First-principles data

orthorhombic Hf$_2$IrPtCu$_2$Al$_2$ (Pmmm, no. 47) was studied in MS0 (remark: doubtful: it includes the strain energy of another functional's geometry), where its energy relative to the P$\bar{4}$m2 ordering equals 111.6 meV atom⁻¹.

HgCdSeTe (Pmm2) (Pmm2 order with 67% unlike pairs) was studied in DFT (LDA) (remark: doubtful: it includes the strain energy of another functional's geometry), where its energy relative to the P$\bar{4}$m2 ordering equals 3.280 meV atom⁻¹.

Within vdW-DF2, In4PAsSb2 (I-42m) (remark: doubtful: it includes the strain energy of another functional's geometry) is found to have an energy relative to the P$\bar{4}$m2 ordering of -4.227 meV atom⁻¹.

tetragonal Rb$_2$CaMgSb$_2$ (I4mm, no. 107) was studied in hybrid DFT (HSE06), where its energy relative to the P$\bar{4}$m2 ordering equals 5.945 meV atom⁻¹.

orthorhombic NbMoCu$_2$Al$_4$ (C222, no. 21) was studied in DFT (LDA) (remark: doubtful: it includes the strain energy of another functional's geometry), where its energy relative to the P$\bar{4}$m2 ordering equals -2.875 meV atom⁻¹.

CuInSe2 (Ima2) (C2 order) was studied in PET-OMat-S (machine-learned potential), where its energy relative to the P$\bar{4}$m2 ordering equals 24.16 meV atom⁻¹.

Within SOGGA11, monoclinic Ga$_4$NPAs$_2$ (C2, no. 5) is found to have an energy relative to the P$\bar{4}$m2 ordering of -4.376 meV atom⁻¹.

In3GaSb4 (I212121) was studied in hybrid DFT (HSE06) (remark: doubtful: it includes the strain energy of another functional's geometry), where its energy relative to the P$\bar{4}$m2 ordering equals -4.630 meV atom⁻¹.